First-principles data

* ordered In0.4Al0.6P0.4As0.6 (Cm), neutral Va(Al) (next to 2 As and 2 P), simulation box of 30 atoms: hybrid DFT (HSE06) theoretical widest DOS gap near the Fermi level EF 1.669 eV, theoretical energy gap between occupied and unoccupied states 0.000 eV
* perovskite YGaO3 (Pnma): DD-r²SCANH theoretical widest DOS gap near the Fermi level EF 6.956 eV, theoretical energy gap between occupied and unoccupied states 6.956 eV
* Bi2O2Se (I4/mmm): optB88-vdW theoretical widest DOS gap near the Fermi level EF 0.453 eV, theoretical energy gap between occupied and unoccupied states 0.453 eV
* Ca1 Cs1 N3 O6 (R3): AM05 theoretical widest DOS gap near the Fermi level EF 2.663 eV, theoretical energy gap between occupied and unoccupied states 2.663 eV
* Cd4Zn3Se2Te5 (R3m), neutral Cd vacancy (next to 4 Te), 42-atom cell: PBE0 theoretical widest DOS gap near the Fermi level EF 0.707 eV, theoretical energy gap between occupied and unoccupied states 0.000 eV, largest atomic spin magnetic moment 0.063 Bohr magnetons
* Hg1 In1 P1 Se1 (R3m): PBE0 (remark: doubtful: differences from other cells or methods may come from unequal k-meshes, smearings or other settings) theoretical widest DOS gap near the Fermi level EF 1.308 eV, theoretical energy gap between occupied and unoccupied states 1.308 eV
* Bi4 O11 Ta2 (P-1), Cd(Bi) (site 3 of 4), 1 out of 8: DSH theoretical widest DOS gap near the Fermi level EF 2.416 eV, theoretical energy gap between occupied and unoccupied states 1.617 eV, net spin magnetic moment per cell 1 Bohr magnetons, largest atomic spin magnetic moment 0.206 Bohr magnetons
* Ag2ZnSnS4 (I-42m): hybrid DFT (HSE06) theoretical widest DOS gap near the Fermi level EF 1.387 eV, theoretical energy gap between occupied and unoccupied states 1.387 eV